First-principles data

HSE06 on r2SCAN+rVV10 geometries run on a free-standing (001) film of 3 cation layers cut from polar orthorhombic (Pca21) HfO2, polar axis c, with 1 × (OH⁻ added on the positive face and H⁺ added on the negative face) per 26 Å² cell (remark: not checked against measurements; the bare film is only metastable) finished: reaction energy relative to the bare film per pair of charges added to the surfaces, with uptake of H2O (negative if favorable) = -3.299 eV